[r2SCAN+rVV10 shifted to the HSE06 gap] RbK5Bi2 in No. 156: long-wavelength refractive index = 2.80, high-frequency relative permittivity = 7.84, refractive index n (λ = 589 nm) = 2.79, birefringence in the long-wavelength limit = 0.189, refractive-index anisotropy at 589 nm = 0.495, direct absorption onset at α = 1 μm⁻¹ = 0.63 eV